Calculated properties

With r²SCAN, we obtain for D011 NiAl₃ a resistivity rise at 300 K of 0.39 % per K, a resistivity at 77 K of 1.5 μΩ cm, a resistivity of 8nm wire along best of three axes at 300 K of 27 μΩ cm, a current weighted mean free path at 300 K of 13 nm, a Drude lifetime at 300 K of 14 fs and an electronic thermal conductivity by Wiedemann Franz at 300 K of 53 W/(m K).

With r²SCAN, we obtain for Ti2GeC MAX phase (space group P63/mmc) a resistivity rise at 300 K of 0.40 % per K, a resistivity at 77 K of 2.4 μΩ cm, a resistivity of 8nm wire along best of three axes at 300 K of 28 μΩ cm, a current weighted mean free path at 300 K of 7.4 nm, a Drude lifetime at 300 K of 12 fs and an electronic thermal conductivity by Wiedemann Franz at 300 K of 39 W/(m K).

Calculations on PdTeI (space group P4₂/mmc, #131) with r²SCAN yield a resistivity rise at 300 K of 0.34 % per K, a resistivity at 77 K of 16 μΩ cm, a resistivity of 8nm wire along best of three axes at 300 K of 28 μΩ cm, a current weighted mean free path at 300 K of 5.4 nm, a Drude lifetime at 300 K of 4.6 fs and an electronic thermal conductivity by Wiedemann Franz at 300 K of 11 W/(m K).

Calculations on Hf2Si (space group I4/mcm) with PBEsol + spin-orbit coupling yield a resistivity rise at 300 K of 0.37 % per K, a resistivity at 77 K of 3.8 μΩ cm, a resistivity of 8nm wire along best of three axes at 300 K of 22 μΩ cm, a current weighted mean free path at 300 K of 9.1 nm, a Drude lifetime at 300 K of 17 fs and an electronic thermal conductivity by Wiedemann Franz at 300 K of 31 W/(m K).

Calculations on ScCu₂Al (space group Fm3̄m, #225) with r²SCAN yield a resistivity rise at 300 K of 0.37 % per K, a resistivity at 77 K of 2.2 μΩ cm, a resistivity of 8nm wire along best of three axes at 300 K of 22 μΩ cm, a current weighted mean free path at 300 K of 10 nm, a Drude lifetime at 300 K of 14 fs and an electronic thermal conductivity by Wiedemann Franz at 300 K of 54 W/(m K).